Computed values

With r2SCAN, we obtain for Al2PAs (P3m1) a lattice parameter along the a axis of 3.932 Å, a c of 6.465 Å, a D_calc of 3.066 g/cm3, an average distance from each atom to its closest neighbor of 2.395 Å, a shortest bond length from Al to its first coordination sphere of 2.379 Å and a longest Al bond length in the first coordination shell of 2.462 Å.

With r2SCAN, we obtain for CoGe2 (Cmce) (+3% biaxial strain in the (100) plane) a lattice parameter along the a axis of 10.56 Å, a cell parameter along the b axis of 5.772 Å, a c of 5.774 Å, a D_calc of 7.707 g/cm3, an average distance from each atom to its closest neighbor of 2.482 Å and a shortest bond length from Co to its first coordination sphere of 2.469 Å. In experiments on unstrained CoGe2 (face-centered orthorhombic), the density is 7.5 g/cm³.

With PBEsol, we obtain for rhombohedral cesium potassium oxide CsKO (No. 160) a lattice parameter along the a axis of 4.105 Å, a D_calc of 3.426 g/cm3 and an average distance from each atom to its closest neighbor of 2.687 Å.

Calculations on monoclinic gold silver indium antimonide Au2Ag8InSb (No. 12) with r2SCAN yield a lattice parameter along the a axis of 8.315 Å, a cell parameter along the b axis of 8.247 Å, a c of 6.731 Å, a D_calc of 11.28 g/cm3, an average distance from each atom to its closest neighbor of 2.906 Å and a conventional unit cell angle β of 107.7 deg.

With r²SCAN+rVV10, we obtain for WTe3Se8 (R-3m) (at 1 GPa) a lattice parameter along the a axis of 7.850 Å, a c of 17.75 Å, a D_calc of 6.303 g/cm3, an average distance from each atom to its closest neighbor of 2.639 Å, a shortest bond length from Te to its first coordination sphere of 2.799 Å and a longest Te bond length in the first coordination shell of 2.802 Å.

Calculations on YTiNO2 (I212121) with r2SCAN yield a lattice parameter along the a axis of 5.460 Å, a cell parameter along the b axis of 5.488 Å, a c of 7.661 Å, a D_calc of 5.289 g/cm3, an average distance from each atom to its closest neighbor of 2.031 Å and an avg. distance from Y to its 5 NNs of 2.334 Å.

With r2SCAN, we obtain for PtAg3 (Pm-3m) (-1% biaxial strain in the (111) plane) a lattice parameter along the a axis of 4.037 Å, a D_calc of 13.10 g/cm3, an average distance from each atom to its closest neighbor of 2.836 Å, a shortest bond length from Pt to its first coordination sphere of 2.836 Å, a longest Pt bond length in the first coordination shell of 2.873 Å and a strain perpendicular to the (111) plane of 0.934 %.

Calculations on tetragonal La3AuGa2 intermetallic (No. 123) with r2SCAN yield a lattice parameter along the a axis of 3.729 Å, a c of 11.60 Å, a D_calc of 7.755 g/cm3, an average distance from each atom to its closest neighbor of 3.261 Å and an avg. distance from Au to its 8 NNs of 3.270 Å.